According to r2SCAN meta-GGA, Heᵢ in Ru₂Al₃ in No. 139 (another low site, He next to 1 Al and 1 Ru, 1.14 Å from the nearest ideal Al site) has a d_min(He-Al) of 1.63 Å and a d_min(He-Ru) of 2.00 Å.